Simulation summary

With r²SCAN, we obtain for ordered In0.2Ga0.2Al0.6Sb in R3m, No. 160 (R3m order with 7% unlike pairs) an average volume per atom of 31 Å³ per atom.
Calculations on KBeP in P63/mmc, No. 194 with MACE-MPA-0 (machine-learned potential) yield an average volume per atom of 21 Å³ per atom.